CaH2O2 (P-3m1, #164)
functional: rSCAN
computed lowest direct bandgap: 4.903 eV

SnSiGe2 (Pm), -2% uniaxial strain along [001]
functional: DFT (PBEsol)
a: 7.178 angstrom
b: 4.134 angstrom
lattice constant c: 9.857 angstrom
mass per unit volume: 4.974 g/cc
average nearest-neighbour interatomic distance: 2.450 angstrom
shortest center-to-vertex distance in the Sn coordination polyhedron: 2.584 angstrom

HfZr3S8 (P-43m)
functional: SevenNet-l3i5 (machine-learned potential)
remark: without LO-TO splitting
highest phonon wavenumber at q = 0 (without LO–TO splitting): 360 cm-1

InNPSc (P3m1, #156)
functional: PBE0
computed E_gap: 2.19 eV

BaPbTi2O6 (P4/mmm)
functional: AM05
computed E_gap: 1.84 eV

Ti2S3Se (P3m1)
functional: DFT (PBE)
remark: doubtful: it includes the strain energy of another functional's geometry
formation enthalpy: -1.30 eV/atom

HfMoCN (P3m1), -1% biaxial strain in the (0001) plane
functional: DFT (PBE)
density of electronic states g(E) within roughly 0.2 eV on either side of the Fermi level: 0.354 states/eV per atom
mean magnitude of the group velocity on the Fermi surface: 3.605 10⁵ m/s

rutile TiO2 (P42/mnm)
functional: DFT-LDA
hole effective mass (harmonic mean over directions): 2.723 m_0
observed: TiO2 (anatase, I41/amd): hole mass 0.8 m_e